First-principles data

Compound & Space group & System & experiment & Functional & Remark & Result \\
\hline
SI2O6 & C2/c & N on O's site, site 8f at 0.22 0.49 0.14 & - & r2SCAN+rVV10 with HSE06 band edges & - & transition level above valence band (+1/0) 0.70 eV; transition level below conduction band (+1/0) 2.38 eV; transition level above valence band (0/-1) 1.40 eV; transition level below conduction band (0/-1) 1.68 eV \\
BaMgAsF & P4/nmm & V(As) center & - & DD-RSH-CAM & further charges may be stable & transition level above valence band (+3/+2) 0.34 eV; transition level below conduction band (+3/+2) 2.29 eV; transition level above valence band (+2/+1) 0.86 eV; transition level below conduction band (+2/+1) 1.77 eV; transition level above valence band (+1/0) 2.29 eV; transition level below conduction band (+1/0) 0.34 eV \\
ordered Cd0.75Zn0.25S & P-43m & S(Zn) center & - & DFT-HSE06 & - & transition level above valence band (-1/-2) 2.14 eV; transition level below conduction band (-1/-2) 0.20 eV \\
BaLaAuSeS2 & Cmcm & N on Se's site & - & DFT-HSE06 & - & transition level above valence band (0/-1) 0.54 eV; transition level below conduction band (0/-1) 1.90 eV \\
Hf2ON2 & P1 & F(O) center, site at 0.52 0.99 0.7, multiplicity 1, Wyckoff letter a & - & DD-RSH-CAM & further charges may be stable & transition level above valence band (+1/-1) 3.52 eV; transition level below conduction band (+1/-1) 0.03 eV \\
Dy2O3 & Ia-3 & P(Dy) center, 24d site (0.28, 0, 0.25) & - & DFT-HSE06 & further charges may be stable; 4f levels left out & transition level above valence band (+2/0) 3.76 eV; transition level below conduction band (+2/0) 1.73 eV \\
beta-Si3N4 & P63/m & C on Si's site & - & PBE0 & C_Si(-4) can rearrange into a lower defect; some electrons of C_Si(-4) may be the host's own; C_Si(-4) may not be converged & transition level above valence band (-2/-4) 5.79 eV \\
ordered Mg0.5Cd0.5Te & P-4m2 & H(i) center & - & DD-RSH-CAM & - & transition level above valence band (+1/-1) 1.56 eV; transition level below conduction band (+1/-1) 1.35 eV \\
BaSm2PtO5 & P4/mbm & V(Pt) center & - & DD-RSH-CAM & 4f levels left out & transition level above valence band (0/-2) 1.25 eV; transition level below conduction band (0/-2) 3.60 eV \\
ordered ZnSe0.5S0.5 & R3m & F(Se) center & - & DFT-HSE06 & - & transition level above valence band (+1/-1) 2.19 eV; transition level below conduction band (+1/-1) 0.43 eV \\
hexagonal-diamond Ge & - & B(Ge) center & Ge (Fd-3m): defect level above the valence band 0.01 eV (for B, acceptor, substitutional); Ge (phase not stated): defect level above the valence band 0.01047 eV (for B, 7 K, acceptor, photoconductivity) & r2SCAN with HSE06 band edges & - & transition level above valence band (0/-1) 0.02 eV; transition level below conduction band (0/-1) 0.37 eV \\
Sn2(SO4)3 & P-1 & C(O) center, 2i Wyckoff site with reduced coordinates (0.31, 0.77, 0.03) & - & DFT-HSE06 & - & transition level above valence band (0/-2) 2.50 eV; transition level below conduction band (0/-2) 2.12 eV \\
NdBi2O4Br & P4/mmm & V(Br) center & - & DFT-HSE06 & 4f levels left out & transition level above valence band (+1/0) 2.14 eV; transition level below conduction band (+1/0) 0.00 eV \\
CaAgP & P-62m & C(P) center, site at 0 0 0, multiplicity 1, Wyckoff letter a & - & r2SCAN with HSE06 band edges & - & transition level above valence band (0/-1) 0.02 eV; transition level below conduction band (0/-1) 0.13 eV \\
Y4Al2O9 & P21/c & Y(Al) center, reduced coordinates (0.35, 0.68, 0.89), position 4e & - & DD-RSH-CAM & - & transition level above valence band (+2/0) 2.00 eV; transition level below conduction band (+2/0) 5.71 eV; transition level above valence band (0/-1) 6.83 eV; transition level below conduction band (0/-1) 0.87 eV; transition level above valence band (-1/-2) 6.92 eV; transition level below conduction band (-1/-2) 0.78 eV \\
In6WO12 & R-3 & interstitial H & - & r2SCAN with HSE06 band edges & further charges may be stable & transition level above valence band (+1/0) 3.53 eV; transition level below conduction band (+1/0) 0.17 eV \\
Y4Hf3O12 & P-1 & Nb(Hf) center, 2i Wyckoff site with reduced coordinates (0.49, 0.99, 0.75) & - & DFT-HSE06 & further charges may be stable & transition level above valence band (+1/0) 3.88 eV; transition level below conduction band (+1/0) 2.23 eV; transition level above valence band (0/-1) 4.80 eV; transition level below conduction band (0/-1) 1.31 eV; transition level above valence band (-1/-3) 5.39 eV; transition level below conduction band (-1/-3) 0.72 eV \\
ThOSe & P4/nmm & Sm(Th) center & - & DFT-HSE06 & 4f levels left out & transition level above valence band (0/-1) 0.01 eV; transition level below conduction band (0/-1) 1.60 eV \\
PbFCl-type NdOCl & - & Nd(i) center & - & DD-RSH-CAM & 4f levels left out & transition level above valence band (+3/+2) 4.35 eV; transition level below conduction band (+3/+2) 2.89 eV; transition level above valence band (+2/+1) 4.46 eV; transition level below conduction band (+2/+1) 2.78 eV; transition level above valence band (+1/0) 5.56 eV; transition level below conduction band (+1/0) 1.68 eV \\
4H-SiC & - & V(Si)-F(i) complex & - & DFT-HSE06 & v_Si–F_i can rearrange into a lower defect & transition level above valence band (0/-1) 1.88 eV; transition level below conduction band (0/-1) 1.26 eV; transition level above valence band (-1/-2) 2.46 eV; transition level below conduction band (-1/-2) 0.68 eV; transition level above valence band (-2/-3) 2.91 eV; transition level below conduction band (-2/-3) 0.23 eV \\
PbUO2(SeO3)2 & Pmc21 & substitutional vanadium impurity at the uranium site & - & r2SCAN with HSE06 band edges & further charges may be stable & transition level above valence band (+3/0) 0.65 eV; transition level below conduction band (+3/0) 2.90 eV; transition level above valence band (0/-1) 1.17 eV; transition level below conduction band (0/-1) 2.38 eV \\
SrSbS2F & P-1 & V(F) center, 2i Wyckoff site with reduced coordinates (0.0, 0.25, 1.0) & - & DD-RSH-CAM & - & transition level above valence band (+1/0) 2.41 eV; transition level below conduction band (+1/0) 0.04 eV \\
Hf3ZrS8 & R-3m & interstitial Zr & - & r2SCAN+rVV10 with HSE06 band edges & further charges may be stable & transition level above valence band (+4/+3) 0.92 eV; transition level below conduction band (+4/+3) 0.78 eV; transition level above valence band (+3/+2) 1.09 eV; transition level below conduction band (+3/+2) 0.61 eV; transition level above valence band (+2/+1) 1.27 eV; transition level below conduction band (+2/+1) 0.44 eV \\
HfSiO4 & I41/amd & N(O)-Si(Hf) complex & - & DFT-r2SCAN & N_O–Si_Hf(+5) may not be converged; N_O–Si_Hf(+4) may not be converged & transition level above valence band (+5/+4) -0.13 eV \\